First-principles data

Li3Ga2BTe2S4 (I-42d)
functional: r²SCAN
strain at the best simple match to GaAs(001) that keeps its symmetry: 1.9 %